Formula & Space group & Case & Functional & Remark & E_f [eV] \\
\hline
C6 Si5 Sn1 & P3m1, No. 156 & neutral carbon vacancy (site 3 of 6), 48-atom supercell, referenced to the pure elements & DFT-PBE & doubtful: it includes the strain energy of another functional's geometry & 3.85 \\
Ir1 O4 Ti1 & I-4m2, No. 119 & neutral titanium vacancy, 30-atom supercell, referenced to the pure elements & DFT-PBE & - & 8.34 \\
KAgGeF6 & F-43m & neutral Ge vacancy, 36-atom cell, from the pure elements & MS2 & doubtful: it includes the strain energy of another functional's geometry & 8.94 \\
ordered Sn0.25Ge0.375Si0.375 & P1, No. 1 & neutral germanium-on-silicon antisite (next to 3 Ge and 1 Sn), 32-atom supercell, referenced to the pure elements & PET-MAD-S 1.6 (machine-learned potential) & - & -0.11 \\
ordered HgS0.5Se0.5 & P3m1, No. 156 & neutral sulfur vacancy, 36-atom supercell, referenced to the pure elements & DFT-PBE & - & 1.03 \\
PdAs2 & I4/mmm & neutral As vacancy, 27-atom cell, As-rich & PET-OMAD-S (machine-learned potential) & doubtful: it includes the strain energy of another functional's geometry & -0.05 \\
C1 N1 Zr2 & P4/mmm, No. 123 & neutral nitrogen vacancy, 32-atom supercell, referenced to the pure elements & DFT-PBE & doubtful: it includes the strain energy of another functional's geometry & 3.50 \\
Ga4 S1 Se2 Te1 & P3m1, No. 156 & neutral gallium-on-selenium antisite (site 1 of 2), 32-atom supercell, referenced to the pure elements & MACE-MPA-0+D3(BJ) (machine-learned potential) & - & 2.54 \\
C15 YIr2 & Fd-3m & neutral Ir vacancy, 24-atom cell, Ir-rich & LAK & - & 2.16 \\
Li1 Na1 Nb2 O6 & R3, No. 146 & neutral lithium-on-niobium antisite (site 1 of 2), 40-atom supercell, referenced to the pure elements & DFT (LDA) & - & 12.59 \\
Al2 Ga1 Ge1 Sr2 & Pmm2, No. 25 & neutral germanium vacancy, 24-atom supercell, referenced to the pure elements & DFT-PBEsol & - & 2.50 \\
half-Heusler MgCuSn & - & neutral boron interstitial, 24-atom supercell, referenced to the pure elements & PET-OMat-S (machine-learned potential) & - & 2.70 \\
As2 Se3 & - & neutral selenium-on-arsenic antisite (6-fold site) in a sheet, 30-atom supercell, As-rich conditions & DFT-PBE & doubtful & 1.40 \\
ordered Al0.75Ga0.25P & P-43m, No. 215 & neutral aluminum vacancy, 32-atom supercell, referenced to the pure elements & PBE+D4 & doubtful: it includes the strain energy of another functional's geometry & 5.25 \\
Pb4 Se5 Sn1 & C2/m, No. 12 & neutral tin-on-selenium antisite (site 2 of 3), 30-atom supercell, referenced to the pure elements & DFT-PBEsol & - & 2.52 \\
Cs2 Hg1 O2 & I4/mmm, No. 139 & neutral cesium vacancy, referenced to the elemental phases, 25 atoms per supercell, biaxial ε_∥ = -2% in (001) & PBEsol+D3 & - & 3.99 \\
ordered W0.5Mo0.5S2 & R3m, No. 160 & neutral tungsten vacancy, 24-atom supercell, referenced to the pure elements & DFT-PBE & doubtful: it includes the strain energy of another functional's geometry & 6.16 \\
Ge1 N8 Si3 Sn2 & Imm2, No. 44 & neutral silicon-on-tin antisite, 28-atom supercell, referenced to the pure elements & SevenNet-l3i5 (machine-learned potential) & - & -2.98 \\
Nb2C & Pnma & neutral C vacancy, 24-atom cell, C-rich & WC & doubtful: it includes the strain energy of another functional's geometry & 3.06 \\
Al2 Ga1 In1 Se6 & R3, No. 146 & neutral lithium interstitial, 30-atom supercell, referenced to the pure elements & rev-vdW-DF2 & doubtful: it includes the strain energy of another functional's geometry & -0.97 \\
C2 Hg1 Ti2 & P4mm, No. 99 & neutral carbon-on-mercury antisite, 40-atom supercell, referenced to the pure elements & DFT-PBEsol & doubtful: it includes the strain energy of another functional's geometry & 3.92 \\
N1 Zr1 & P63/mmc, No. 194 & neutral nitrogen vacancy, 36-atom supercell, N-rich conditions & PET-OMat-S (machine-learned potential) & - & 3.43 \\
Al1 C1 Sc1 Te1 & R3m, No. 160 & neutral hydrogen interstitial, 28-atom supercell, referenced to the pure elements & DFT-PBEsol & - & -0.44 \\
Cu1 O1 & P42/mmc, No. 131 & neutral oxygen vacancy, 32-atom supercell, O-rich conditions & MACE-MPA-0 (machine-learned potential) & - & 2.10 \\